First-principles data

HSE predicts that RbKNa2Li12Si4O16 (#87) has a calculated band gap of 6.68 eV.
HSE predicts that C2H13B11KNO (#12) has a calculated band gap of 6.08 eV.